monoclinic Ga2O3, complex of a vacant oxygen site and lithium incorporated on the gallium sublattice, CN(O site) = 3 Ga at 1.91 Å on average, CN(Ga site) = 6 O at 2.00 Å on average, total moment 1 μ_B in the -1 charge state and 0 μ_B in the -2 charge state, using the metastable structure of the -2 charge state by HISS (remark: one charge is never the lowest (negative U); the host also self-traps holes; such values missed their lab check) => vertical emission energy if radiative (hole capture at charge -2) 2.09 eV
an O vacancy in a stack of amorphous Al2O3 between TiN(001) electrodes, 8.7 Å from the electrode's outer plane at interface 2, in the amorphous Al2O3, at a site bonded to 3 Al, 8.6×10¹³ per cm² by DFT (r2SCAN) (remark: one site in one model; not checked against measurements) => scavenging energy to move this site's O into the electrode (negative if favourable) (on an inner site of the electrode's N, which is pushed towards the interface or into it) 6.31 eV
complex of one oxygen vacancy and 2 hydrogen atoms near the a-ZrO2/a-Al2O3 interface, distance from interface 1 into the amorphous Al2O3: 0.1 Å by hybrid DFT (HSE06) (remark: one site in one model; the passivant doesn't stay bonded at the defect; the defect moves or rebonds away from this site; its depth differs with its charge) => net spin moment (charge state +3) 1 μB, largest Hirshfeld spin of one atom, on Zr (charge state +3) 0.33 μB
gas-phase reaction SiH2(N(CH3)2)(OH) + H2O = SiH(N(CH3)2)(OH)2 + H2 by transition-state theory with Eckart tunneling on ωB97M-V//ωB97X-D3(BJ) (remark: this method missed its lab check on rates) => log10 of the rate constant in cm³ molecule⁻¹ s⁻¹ (100 °C, high-pressure limit) -30.6, log10 of the rate constant in cm³ molecule⁻¹ s⁻¹ (200 °C, high-pressure limit) -27.2, log10 of the rate constant in cm³ molecule⁻¹ s⁻¹ (300 °C, high-pressure limit) -25.0, log10 of the rate constant in cm³ molecule⁻¹ s⁻¹ (400 °C, high-pressure limit) -23.3
Cu at the coincidence-site interface formed by Ir(111) and wurtzite-type AlN(000-1) with N termination, Γ = 1/0.77 atoms/nm², 4:3 interface supercell, twisted by 30°, AlN lattice strained 1% and 1% by DFT-PBEsol (remark: the same calculation in r2SCAN missed its lab check; an idealized interface, with no sites tried inside the AlN; the fracture surfaces are metastable) => Rice-Wang change in the work of separation per solute atom (negative if embrittling) (solute on the Ir fracture surface) -1.29 eV
cleavage of CNH* into CN* and H* on the Al/Cu-terminated (101) surface of θ-phase CuAl2 by RPBE//rev-vdW-DF2 (remark: a much lower path may exist) => activation barrier from the adsorbed reactant 0.92 eV
gallium arsenide (GaAs), complex of a hydrogen interstitial and oxygen incorporated on the arsenic sublattice, net magnetization 1 μB (q = +1), 0 μB (q = 0), metastable geometry for q = 0 by DFT (r2SCAN) (remark: one charge is never the lowest (negative U); it has rearranged away from the named sites; one vibration describes it poorly; such values missed their lab check) => effective phonon energy (charge +1, along the +1/0 configuration coordinate) 13 meV, Huang Rhys factor (charge 0, from the geometry of charge +1) 39, effective phonon energy (charge 0, along the +1/0 configuration coordinate) 13 meV, emission width at 0 K (electron capture at charge +1) 0.09 eV
amorphous In-Zn oxide (In:Zn = 2:1), O atom (bonded to 3 In and 1 Zn; 3.68 Å from the defect) at an O vacancy with one H 2.5 Å away (charge -1; as H on metal; the missing O was bonded to 4 In; the metals nearest to the vacant site are In at 1.6 Å, In at 1.9 Å, In at 2.4 Å, In at 2.6 Å and Zn at 3.6 Å) by DFT (r2SCAN) (remark: not checked against measurements; a learned potential made the glass; it may ionize in a larger cell; metals trap two of the electrons, and in HSE06 such forms are almost never as stable as charge +1; without the cell's charged background, about 0.2 eV higher per unit of positive charge; with the core hole its sign may differ) => initial-state O 1s binding-energy shift (relative to its element's mean in the defect-free film) -0.27 eV, initial-state O 1s binding-energy shift (relative to the same atom without the defect) -0.01 eV
α-quartz GeO2 [P3121], complex of phosphorus incorporated on the germanium sublattice and nitrogen incorporated on the oxygen sublattice, charge 0, C1 symmetry, local vibrational mode: the 2nd highest of 7 by PBEsol at r2SCAN's lattice (remark: its lab check passed, but had no case like this; may lie within the host's longitudinal optical band) => harmonic wavenumber 978 cm-1
Si(OH)3-Si(GeH3)3/H2O etch reaction (SiGe cluster model, Si-Si bond breaking, aqueous), adduct-free direct route in pure H₂O, 3 explicit waters in addition to the reactants by r2SCAN-D4/SMD//B3LYP-D4 (remark: this method missed its lab check) => Gibbs energy of the reactant complex relative to the separated reactants (25 °C) -0.9 kJ/mol, Gibbs energy of the first transition state relative to the separated reactants (Si-O forms, Si-Si breaks and H transfer, 25 °C) 73.0 kJ/mol, Gibbs energy of the intermediate relative to the separated reactants (with the bond broken and a new group on the center, 25 °C) 35.2 kJ/mol, Gibbs energy of the second transition state relative to the separated reactants (H transfer, 25 °C) 32.8 kJ/mol, Gibbs energy of the product complex relative to the separated reactants (25 °C) -79.6 kJ/mol
shorted metal-ferroelectric-metal structure of Pca2_1 HfO2(111) with Ru(0001) as top and bottom electrodes, 6 cation planes thick, hcp Ru strained to fit the film, abrupt single-domain model, polarization counted from cubic fluorite, polarized from bottom to top, with one O vacancy just under cation plane 3 from the bottom (by its place in the cubic fluorite), on a site that is threefold in the bulk, one per 45 Å², neutral cell, planes counted from the interface that the polarization points away from by r2SCAN+rVV10 (remark: not checked against measurements) => defect-induced band shift relative to the Fermi level in cation plane 1 -0.13 eV, defect-induced band shift relative to the Fermi level in cation plane 2 -0.34 eV, defect-induced band shift relative to the Fermi level in cation plane 3 -0.36 eV, defect-induced band shift relative to the Fermi level in cation plane 4 -0.31 eV, defect-induced band shift relative to the Fermi level in cation plane 5 -0.16 eV, defect-induced band shift relative to the Fermi level in cation plane 6 -0.03 eV
α-Al2O3 [R-3c], Cl on O's site next to Ge on Al's site, in its lowest form at each charge by DD-r2SCAN (remark: not checked against measurements) => transition level above valence band (0/-1) 8.11 eV, pressure coefficient of the transition level's height above the valence band (0/-1) 21 meV/GPa, pressure coefficient of the transition level's depth below the conduction band (0/-1) 29 meV/GPa
isolated Mo adatom on 2 ML of pseudomorphic Mo on Ru(0001) by DFT-PBEsol (remark: the same calculation in r2SCAN+rVV10 missed its lab check on metal adatoms; the adatom is partly embedded, or the surface buckles under it; the added element's arrangement is assumed) => adsorption energy from the free atom (negative if bound) -5.615 eV
Al2O3 on Ge(001), Ge atom (bonded to 1 N at 1.92 Å and 3 Ge at 2.46 to 2.60 Å; bonded to the added N; 1.9 Å into the Ge from the interface) at a Ge dangling bond (backed by three Ge) with N in place of the Ge (charge 0; 1.2 Å into the Ge from the interface) in a stack by r2SCAN ΔSCF on HSE06 geometries (remark: atoms' shifts narrowly missed their lab check; one small model of the interface) => core-level Ge 2p binding-energy shift (relative to the same atom without the defect) 0.44 eV
Mo2C [Pbcn], interstitial Ge by PBEsol on r2SCAN geometries (remark: not checked against measurements) => solution energy (against bulk Ge) 4.74 eV
F/Si(100)-(2×1) (1 ML, one F per dimer atom), N atom (in C8H24N4Ta; bonded to 2 C and Ta; N-C 1.44 to 1.45 Å, N-Ta 2.04 Å; one of 2 alike) of reacted Ta(NMe2)5 (split into C8H24FN4Ta (with F from the slab, with no bond to the surface) and C2H6N (on Si)), surface coverage 0.85 nm⁻² by HSE06 ΔSCF on r2SCAN+rVV10 geometries (remark: its lab check passed, but had no case like this; other products may be lower) => core-level N 1s binding energy (from the vacuum level of the adsorbate-free surface, calibrated to one measured line) 403.17 eV
transition state of the gas-phase addition Mo((CH3)3CN)2Cl2 + SiH2Cl2 → Mo(SiH2ClNC(CH3)3)((CH3)3CN)Cl3, S = 0 pathway by ωB97X-D3(BJ) => magnitude of the imaginary frequency 51 cm-1, total Hirshfeld charge on the first reactant's atoms 0.43 e
gaseous TiI, name: titanium monoiodide by binary-encounter-Bethe (BEB) theory on G0W0 levels//ωB97X-D3(BJ) (remark: not checked against measurements) => peak total electron-impact ionization cross section 11.1 Å², electron energy at the peak of the ionization cross section 54 eV
[Ru(C2O4)(H2O)4] = [Ru(C2O4)(OH)(H2O)3]⁻ + H⁺ in aqueous solution, ligand, in any protonation state: oxalate by PBE0-D3(BJ)/SMD//B3LYP-D4 with no outer waters and a literature proton hydration energy (remark: the same calculation in ωB97M-V/SMD missed its lab check; the method's mean absolute error on like measurements is 4.1 log units) => pKa at 25 °C 13.6
amorphous SiO2 with 4.1 OH/nm², band of the skeletal bend at N bonded to two C and Si (mixed with the skeletal bend at Si bonded to two C, N and O; one mode per cell) at the reacting site after the step O-H* + SiMe3(NEt2) → O-SiMe2(NEt2)* + CH4, 1.5 nm² surface cell by r2SCAN+rVV10 (remark: one small patch, and a learned potential made the glass; the product may have lower forms) => share of the named motion in the band 36 %
indium-doped α-Ga2O3 (R-3c), 3.12% Ga-site substitution, 1.3×10²¹ cm⁻³, periodic neutral impurities, r2SCAN lattice of the undoped host, spin-orbit coupling neglected by DFT (r2SCAN) (remark: the same calculation in HSE06 missed its lab check) => computed change in the band gap on doping (between the host-like band edges) 0.009 eV
V2N [P-31m], Mn migration by the vacancy mechanism, on V's site, paired with a vacancy of V, rich limits set by the pure elements or spontaneous vacancies, ignoring other compounds by PBEsol on r2SCAN geometries (remark: the same calculation in r2SCAN missed its lab check; diffusion in real samples may be far faster) => activation energy of diffusion with equilibrium vacancies (V-rich) 5.08 eV, activation energy of diffusion with equilibrium vacancies (N-rich) 3.39 eV
tungsten sulfide (WS2), recoiling W atom, 2H polytype, 6-fold S-coordinated, 150-atom supercell at 0 K, r2SCAN+rVV10 lattice constants, recoil ~3° off a bond axis, pointing towards that neighbour, 3° from the nearest bond direction, 130° from the c axis, impact parameter 0.1 Å to the S atom 2.4 Å ahead, single trajectory at a 27.1 eV recoil by PBEsol on r2SCAN geometries (remark: not checked against measurements) => energy stored in the relaxed damage 14.09 eV
4H-SiC, ruthenium interstitial, 4H polytype, charge -1, spin 1/2, about C1 symmetry, nucleus: Si with 4 C at 1.86 to 2.00 Å and 1 Ru at 2.29 Å, 2.29 Å from the atom with the most spin by r2SCAN on HSE06 geometries => net spin on the atom (in its Voronoi cell) 0.003 electrons